Computed values

When Pnma PtSi(100) on Fm-3m LaSe(100) is calculated with r2SCAN+rVV10, the work of separation W_sep is 2.12 J/m2, the shortest interatomic distance across the interface is 2.81 Å and the work function of the film minus that of the substrate is 2.87 eV.

We ran r2SCAN+rVV10 on a rhodium (111)/corundum-structured indium oxide (011̄2) stack (remark: this method failed a lab check: a work of adhesion's change between two substrates) and found that its work of separation W_sep is 2.02 J/m2, its work of adhesion (capped at twice the metal surface energy) is 2.02 J/m2 and its angle of contact is 104 °.

We ran r2SCAN+rVV10 on P6/mmm LaGa2(10-11) on Fddd TiSi2(010) and found that its work of separation W_sep is 2.08 J/m2, its shortest interatomic distance across the interface is 2.39 Å and its work function of the film minus that of the substrate is -0.66 eV.

When a rhenium (0001)/ditungsten carbide (101) stack is calculated with r2SCAN+rVV10, the work of separation W_sep is 4.66 J/m2, the work of adhesion (capped at twice the metal surface energy) is 4.66 J/m2, the angle of contact is 63 ° and the interfacial spacing d is 1.67 Å.

We ran r2SCAN+rVV10 on a copper (111)/cuprous oxide (111) stack (remark: this method failed a lab check: a work of adhesion's change between two substrates) and found that its work of separation W_sep is 2.01 J/m2, its work of adhesion (capped at twice the metal surface energy) is 2.01 J/m2 and its angle of contact is 85 °.

When an iron (110)/Ti-terminated calcium titanate (010) stack is calculated with r2SCAN+rVV10 (remark: this method failed a lab check: a work of adhesion's change between two substrates), the work of separation W_sep is 1.96 J/m2, the work of adhesion (capped at twice the metal surface energy) is 1.96 J/m2 and the angle of contact is 108 °.

We ran r2SCAN+rVV10 on rhombohedral LiPb (112̄0) deposited on rhombohedral germanium telluride (112̄0) (remark: this method failed a lab check: work of separation) and found that its work of separation W_sep is 0.72 J/m2.

We ran r2SCAN+rVV10 on cubic yttrium dihydride (110) deposited on orthorhombic tin tungstate (010) (remark: this method failed a lab check: work of separation) and found that its work of separation W_sep is 1.64 J/m2.

We ran r2SCAN+rVV10 on trigonal neodymium oxyselenide (0001) deposited on orthorhombic TaVO₅ (010) and found that its work of separation W_sep is 1.26 J/m2, its shortest interatomic distance across the interface is 1.78 Å and its interface dipole potential step ΔV is -1.82 eV.

We ran r2SCAN+rVV10 on orthorhombic phosphorus (010) deposited on cubic silver chloride (110) and found that its work of separation W_sep is 0.58 J/m2, its shortest interatomic distance across the interface is 2.53 Å and its interface dipole potential step ΔV is -1.01 eV.

When orthorhombic NdRhO₃ (001) deposited on tetragonal lanthanum fluorosulfide (001) is calculated with r2SCAN+rVV10, the work of separation W_sep is 1.21 J/m2, the shortest interatomic distance across the interface is 2.22 Å and the interface dipole potential step ΔV is -0.99 eV.

We ran r2SCAN+rVV10 on a gold (111)/tetragonal zirconia-structured hafnium oxide (001) stack (remark: this method failed a lab check: a work of adhesion's change between two substrates) and found that its work of separation W_sep is 0.56 J/m2, its work of adhesion (capped at twice the metal surface energy) is 0.56 J/m2 and its angle of contact is 123 °.

We ran r2SCAN+rVV10 on P-6m2 TaN(11-20) on Pbam Y4C5(110) and found that its work of separation W_sep is 2.44 J/m2, its shortest interatomic distance across the interface is 2.07 Å and its work function of the film minus that of the substrate is 1.04 eV.

When P4/mbm Mo3B2(110) on Fm-3m Rb2S(110) is calculated with r2SCAN+rVV10 (remark: this method failed a lab check: work of separation), the work of separation W_sep is 1.26 J/m2.

We ran r2SCAN+rVV10 on cubic TaIr₃ (100) deposited on orthorhombic silver(III) oxide (010) (remark: this method failed a lab check: work of separation) and found that its work of separation W_sep is 7.45 J/m2.

We ran r2SCAN+rVV10 on I4/mmm Dy2O2Te(103) on Pnma LaLuO3(100) and found that its work of separation W_sep is 1.32 J/m2, its shortest interatomic distance across the interface is 2.17 Å and its interface dipole potential step ΔV is 0.59 eV.

When Ir(111) on HfGeO4(001) (scheelite structure) is calculated with r2SCAN+rVV10 (remark: this method failed a lab check: a work of adhesion's change between two substrates), the work of separation W_sep is 1.45 J/m2, the work of adhesion (capped at twice the metal surface energy) is 1.45 J/m2 and the angle of contact is 120 °.

When a cadmium (0001)/nickel disilicide (110) stack is calculated with r2SCAN+rVV10, the work of separation W_sep is 1.17 J/m2, the work of adhesion (capped at twice the metal surface energy) is 0.92 J/m2, the angle of contact is 0 ° and the interfacial spacing d is 2.68 Å.

When hexagonal indium nitride (0001)A deposited on orthorhombic thorium disulfide (001) is calculated with r2SCAN+rVV10, the work of separation W_sep is 1.59 J/m2, the shortest interatomic distance across the interface is 1.78 Å and the interface dipole potential step ΔV is 0.16 eV.

When C2/c Y2SiO5(11-1) on Fm-3m Li3Sb(111) is calculated with r2SCAN+rVV10, the work of separation W_sep is 1.22 J/m2, the shortest interatomic distance across the interface is 1.88 Å and the interface dipole potential step ΔV is -1.16 eV.

We ran r2SCAN+rVV10 on P21/c La2SiO5(100) on C2/c LuNbO4(010) and found that its work of separation W_sep is 0.97 J/m2, its shortest interatomic distance across the interface is 2.28 Å and its interface dipole potential step ΔV is -1.93 eV.

We ran r2SCAN+rVV10 on trigonal beryllium fluoride (101̄1) deposited on monoclinic lanthanum oxyorthosilicate (010) and found that its work of separation W_sep is 1.21 J/m2, its shortest interatomic distance across the interface is 1.53 Å and its interface dipole potential step ΔV is 0.78 eV.

We ran r2SCAN+rVV10 on Sn(100) on LaAlO3(10−14) (rhombohedral perovskite structure) (remark: this method failed a lab check: a work of adhesion's change between two substrates) and found that its work of separation W_sep is 0.78 J/m2, its work of adhesion (capped at twice the metal surface energy) is 0.78 J/m2 and its angle of contact is 72 °.

We ran r2SCAN+rVV10 on monoclinic LiTa₃O₈ (110) deposited on trigonal gallium arsenate (011̄2) and found that its work of separation W_sep is 1.16 J/m2, its shortest interatomic distance across the interface is 1.81 Å and its interface dipole potential step ΔV is 0.23 eV.